Computed values

PBE predicts that Be(HF2)F (space group P212121) has a calculated band gap of 8.02 eV.